Simulation summary

RPBE gives TaLiO3 (R3c) (LiNbO3-type crystal, 1D strain normal to (10-10), transverse cell dimensions held constant) (remark: not checked against measurements) a theoretical strength in uniaxial strain, taken at the first true-stress peak of 6.82 GPa and an engineering tensile strain at peak stress of 6.0 %.
DFT-r2SCAN gives Ru (P6_3/mmc) (uniaxial deformation normal to the (0001) planes, Poisson effect suppressed) (remark: not checked against measurements; in r2SCAN an instability sets in before the peak) a theoretical strength in uniaxial strain, taken at the first true-stress peak of 57.4 GPa, an engineering tensile strain at peak stress of 18 % and an ideal strength normalized by the longitudinal modulus of 0.084.